First-principles data

Formula & Symmetry & Case & Theory & Density of states within about 0.2 eV of the Fermi energy [states/eV per atom] & Elastic strain energy [meV atom⁻¹] & Mean in-plane stress σ$_∥$ (positive = tensile) [GPa] \\
\hline
Ta$_2$PbBaO$_6$ & No. 123 & +1% biaxial strain in the (001) plane & DFT (r2SCAN) & 0.342 & 3.250 & 3.929 \\